Calculated properties

Crystal & Symmetry & Case & Method & Remark & Result \\
\hline
beta-AgGaO$_{2}$ & - & n-type carriers & r²SCAN+SOC & The undoped crystal's own electrons and holes change the coefficient by 10 μV/K or more up to 10¹⁸ per cm³ at 600 K and up to 10¹⁹ at 900 K, and the second set's often at heavier doping and lower temperature too. Those values hang on the gap, and on giving electrons and holes the same relaxation time. r2SCAN usually makes a gap too narrow. HSE06 gives these bands a gap of 1.78 eV & S (600 K, doping 1e+18 cm⁻³) -394 μV K⁻¹; S (600 K, doping 1e+19 cm⁻³) -217 μV K⁻¹; S (600 K, doping 1e+20 cm⁻³) -75 μV K⁻¹ \\
ZnIn2SnP4 & I-42m & - & r²SCAN & - & highest infrared-active longitudinal optical mode frequency 348 cm⁻¹ \\
trigonal BiGaSeO$_{6}$ & P$\bar{3}$1c & - & r²SCAN & - & heat of formation -1.23 eV/atom \\
orthorhombic Ba$_{2}$IrO$_{5}$ & Pnma & at T = 300 K & r²SCAN & - & median speed of heat-carrying phonons along the lowest-κ direction 1.6 km/s; median lifetime of the phonons responsible for heat conduction along the hardest heat-flow direction 7.6 ps \\
defect chalcopyrite ZnGa$_{2}$S$_{4}$ & - & n-type carriers & r²SCAN+SOC & - & S (900 K, doping 1e+18 cm⁻³) -472 μV K⁻¹; S (900 K, doping 1e+19 cm⁻³) -280 μV K⁻¹; S (900 K, doping 1e+20 cm⁻³) -130 μV K⁻¹ \\
monoclinic SrAlTaO$_{5}$ & C2/c & at T = 300 K & r²SCAN & - & median mean free path of heat carriers 20 nm; v$_{median}$ of heat-carrying phonons 3.1 km/s; median lifetime of heat-carrying phonons 5.9 ps \\
AgIn5Se4S4 & P-42m & holes & HSE06+SOC & - & peak relaxation-time-normalized power factor at 300 K 21 ×10¹⁰ W/(m K² s); peak relaxation-time-normalized power factor at 600 K 40 ×10¹⁰ W/(m K² s); peak relaxation-time-normalized power factor at 900 K 51 ×10¹⁰ W/(m K² s) \\
tetragonal ThAl$_{4}$C$_{4}$ & I4/m & free holes & r²SCAN+SOC & The undoped crystal's own electrons and holes change the coefficient by 10 μV/K or more up to 10¹⁹ per cm³ at 300 K, up to 10²⁰ at 600 K and up to 10²⁰ at 900 K, and the second set's often at heavier doping and lower temperature too. Those values, of which some even have their sign reversed, hang on the gap, and on giving electrons and holes the same relaxation time. r2SCAN usually makes a gap too narrow. HSE06 gives these bands a gap of 0.35 eV & S (900 K, doping 1e+18 cm⁻³) -56 μV K⁻¹; S (900 K, doping 1e+19 cm⁻³) -46 μV K⁻¹; S (900 K, doping 1e+20 cm⁻³) 58 μV K⁻¹; S (900 K, doping 1e+21 cm⁻³) 159 μV K⁻¹ \\
triclinic Ba$_{3}$(VO)$_{2}$(PO$_{4}$)$_{4}$ & P$\bar{1}$ & at T = 300 K & r²SCAN & - & lattice contribution to the thermal conductivity along a within one grain of size 100 nm 1.5 W m⁻¹ K⁻¹; phonon thermal conductivity in the b direction inside one 100 nm grain 0.83 W m⁻¹ K⁻¹; lattice contribution to the thermal conductivity along c within one grain of size 100 nm 0.81 W m⁻¹ K⁻¹ \\
K2NiF4-type K$_{2}$ZnF$_{4}$ & - & - & r²SCAN & - & heat of formation -2.87 eV/atom \\
double perovskite Ca$_{2}$AlTaO$_{6}$ & - & - & r²SCAN & - & centre wavenumber of the strongest Raman band 851 cm⁻¹; area % of the strongest Raman peak 37; Raman efficiency (strongest line) 120 ×10⁻⁹ per cm per sr; sum of the scattering efficiencies of all Raman lines 340 ×10⁻⁹ per cm per sr; average electronic contribution to the dielectric constant 4.00 \\
rhombohedral BiSbTe$_{3}$ & R3m & - & HSE06+SOC & - & intrinsic Seebeck coefficient at 300 K 16 μV K⁻¹; intrinsic Seebeck coefficient at 600 K 19 μV K⁻¹; intrinsic Seebeck coefficient at 900 K 16 μV K⁻¹ \\